Simulation summary

Calculations on Ga on As's site next to Ga on As's site in zinc-blende GaAs (F-43m) (charge 0, spin 1, about Cs symmetry, nucleus: As with 4 Ga at 2.45 to 2.47 Å, 3.91 Å from the atom with the most spin) with hybrid DFT (HSE06) (remark: the ground state is unsure; the isotropic part lacks core polarization; in a test radical the isotropic part was over 25% off the all-electron value) yield a principal ⁷⁵As hyperfine value (smallest in size) of 16.7 MHz, a principal ⁷⁵As hyperfine value (middle in size) of 42.3 MHz and a principal ⁷⁵As hyperfine value (largest in size) of 56.8 MHz.